Zn2Sn2Se3Te (No. 8)
functional: PBEsol
average nearest-neighbor distance around Zn (CN = 6): 2.891 Å